PBEsol predicts that perovskite-phase CaTiO₃ with Y occupying 4 of the Ca sites and Al occupying 4 of the Ti sites in 8 formula units (single quasirandom atomic arrangement, relaxed to σij = 0) (remark: not checked against measurements; the perovskite cell's tilts and polarity may come from its cation order) has a formation energy relative to 0.5 perovskite CaTiO₃ + 0.5 perovskite YAlO₃ of 58.4 meV per formula unit.